First-principles data

Compound, Space group, System, Method, Remark, Result
ErNiAs, "F4̄3m, No. 216", -, GGA-PBEsol, -, DOS within ~0.2 eV of EF 2.410 states/eV per atom; mean carrier speed at the Fermi energy 0.492 10⁵ m/s; spin polarization around the Fermi energy -93.98 %; modulus of rigidity (Hill average) 42.38 GPa; polycrystalline Young's modulus (Hill) 112.0 GPa; second-order elastic constant C11 188.1 GPa
V₂PdCu, "P4/mmm, No. 123", -, HSEsol, -, DOS within ~0.2 eV of EF 0.568 states/eV per atom; mean carrier speed at the Fermi energy 4.411 10⁵ m/s; modulus of rigidity (Hill average) 78.64 GPa; polycrystalline Young's modulus (Hill) 210.4 GPa; second-order elastic constant C11 271.0 GPa; second-order elastic constant C12 239.8 GPa
Ru₃Ni, "Pmm2, No. 25", -, r²SCAN, -, DOS within ~0.2 eV of EF 0.981 states/eV per atom; mean carrier speed at the Fermi energy 3.646 10⁵ m/s
Ni₃In, "I4/mmm, No. 139", -, r²SCAN, -, DOS within ~0.2 eV of EF 1.351 states/eV per atom; mean carrier speed at the Fermi energy 1.886 10⁵ m/s; modulus of rigidity (Hill average) 54.18 GPa; polycrystalline Young's modulus (Hill) 147.3 GPa; second-order elastic constant C11 227.4 GPa; second-order elastic constant C12 132.0 GPa
MoWGe₂Si₂, "C2/m, No. 12", at 2.5 gigapascals, SCAN+rVV10, -, DOS within ~0.2 eV of EF 0.094 states/eV per atom
Sc₅Pt₄Li, "P4/mmm, No. 123", -0.8% (001) biaxial strain, vdW-DF2, -, DOS within ~0.2 eV of EF 0.801 states/eV per atom
Cr₃Ge, "Fm3̄m, No. 225", -1% (111) biaxial strain, TASK, -, DOS within ~0.2 eV of EF 0.683 states/eV per atom; mean carrier speed at the Fermi energy 2.964 10⁵ m/s; spin polarization around the Fermi energy -21.92 %; maximum spin magnetic moment on a single atom 3.187 μB
Ta5Cr2, R-3m, +0.75% biaxial strain in the (0001) plane, GGA-PBEsol, -, DOS within ~0.2 eV of EF 1.075 states/eV per atom; energy relative to the unstrained structure 1.646 meV per atom; mean in-plane stress (negative in compression) 2.412 GPa
Sc₂ZrAs₃, "I4/mmm, No. 139", -, SCAN+rVV10, -, DOS within ~0.2 eV of EF 0.276 states/eV per atom
Mn₆GaGe, "P4/mmm, No. 123", "+2% equibiaxial strain in (100), other strain components zero", r²SCAN, -, DOS within ~0.2 eV of EF 0.850 states/eV per atom; spin polarization around the Fermi energy -26.58 %; maximum spin magnetic moment on a single atom 3.808 μB; energy relative to the unstrained structure 2.439 meV per atom; mean in-plane stress (negative in compression) -3.463 GPa
CoInAl₂, "Cmcm, No. 63", -, r²SCAN+rVV10, -, DOS within ~0.2 eV of EF 0.378 states/eV per atom
SrPd2Pb2, P4/nmm, -, GGA-PBEsol, -, DOS within ~0.2 eV of EF 0.549 states/eV per atom
CrMo₃, "Fm3̄m, No. 225", at 5 gigapascals, revTPSS, -, DOS within ~0.2 eV of EF 0.568 states/eV per atom
Sc₂TiZnN, "P4/mmm, No. 123", "-4.5% strain along the [001] axis, no transverse cell relaxation", MS-B86bl, -, DOS within ~0.2 eV of EF 0.558 states/eV per atom; energy relative to the unstrained structure 33.71 meV per atom; uniaxial stress σ (positive in tension) -15.10 GPa
Fe₂Pt₃Ni₂, "C2/m, No. 12", -, GGA-PBEsol, -, DOS within ~0.2 eV of EF 0.991 states/eV per atom; spin polarization around the Fermi energy -44.08 %; maximum spin magnetic moment on a single atom 2.879 μB
UFe₄Si₄, "I4/m, No. 87", +3.6% (001) biaxial strain, rev-vdW-DF2, not the ground state, DOS within ~0.2 eV of EF 1.142 states/eV per atom; spin polarization around the Fermi energy 57.05 %; maximum spin magnetic moment on a single atom 2.193 μB
I, I4/mmm, -, PBEsol+D3(BJ), -, DOS within ~0.2 eV of EF 0.463 states/eV per atom; mean carrier speed at the Fermi energy 13.05 10⁵ m/s
TaNbCo₄Mo₂, "P4̄m2, No. 115", -, OFR2, -, DOS within ~0.2 eV of EF 1.324 states/eV per atom
CrIr₃, "Pm3̄m, No. 221", "+1.5% strain along the [111] axis, no transverse cell relaxation", GGA-PBEsol, -, DOS within ~0.2 eV of EF 0.719 states/eV per atom; mean carrier speed at the Fermi energy 5.741 10⁵ m/s; spin polarization around the Fermi energy 40.94 %; maximum spin magnetic moment on a single atom 1.651 μB; energy relative to the unstrained structure 6.534 meV per atom; uniaxial stress σ (positive in tension) 10.34 GPa
Sr₃Ga₂As₄, "C2/m, No. 12", +0.5% [010] uniaxial strain, BEEF-vdW, -, DOS within ~0.2 eV of EF 0.079 states/eV per atom
HfZrNiCo, "F4̄3m, No. 216", using the HfZrRuCo cell parameters, r²SCAN, -, DOS within ~0.2 eV of EF 0.735 states/eV per atom; mean carrier speed at the Fermi energy 3.605 10⁵ m/s; spin polarization around the Fermi energy 7.06 %; modulus of rigidity (Hill average) 51.96 GPa; polycrystalline Young's modulus (Hill) 136.8 GPa; second-order elastic constant C11 183.7 GPa
AgCu2Cl4, P-42m, at 2 GPa, AM05, "doubtful: the average over energy may be far from the value at the Fermi level itself, and can even change the other way", DOS within ~0.2 eV of EF 1.024 states/eV per atom
Co₂Rh₃Pt₂, "C2/m, No. 12", -, HSE, -, DOS within ~0.2 eV of EF 0.436 states/eV per atom; spin polarization around the Fermi energy -22.21 %; maximum spin magnetic moment on a single atom 2.495 μB
Zr₈MnNi, "C2/m, No. 12", "+1.5% strain along the [010] axis, no transverse cell relaxation", r²SCAN, -, DOS within ~0.2 eV of EF 1.128 states/eV per atom; energy relative to the unstrained structure 2.759 meV per atom; uniaxial stress σ (positive in tension) 2.708 GPa
Ca2MgPt4Ge3, P-4m2, -, DFT-LDA, -, DOS within ~0.2 eV of EF 0.586 states/eV per atom
B₃N₂Sb, "Fmm2, No. 42", -, r²SCAN+D4, -, DOS within ~0.2 eV of EF 0.153 states/eV per atom
ZrCrIr₆, "P4/mmm, No. 123", using the TaCrIr₆ cell parameters, GGA-PBEsol, -, DOS within ~0.2 eV of EF 0.656 states/eV per atom; spin polarization around the Fermi energy 24.24 %; maximum spin magnetic moment on a single atom 0.826 μB
Y2ZnIn, Imm2, -, DFT-LDA, -, DOS within ~0.2 eV of EF 0.856 states/eV per atom; mean carrier speed at the Fermi energy 2.780 10⁵ m/s
FeBr₄, "I4̄2m, No. 121", -, OFR2, -, DOS within ~0.2 eV of EF 0.876 states/eV per atom; spin polarization around the Fermi energy 98.84 %; maximum spin magnetic moment on a single atom 3.307 μB
AuAlTeSe, "P4mm, No. 99", at 8 gigapascals, GGA-PBEsol, -, DOS within ~0.2 eV of EF 0.223 states/eV per atom
PdGeSe₄, "P2/m, No. 10", -, r²SCAN+rVV10, -, DOS within ~0.2 eV of EF 0.134 states/eV per atom
Ta2Si, I4/mcm, +0.8% uniaxial strain along [110], r²SCAN, -, DOS within ~0.2 eV of EF 0.498 states/eV per atom; energy relative to the unstrained structure 0.992 meV per atom; uniaxial stress σ (positive in tension) 2.569 GPa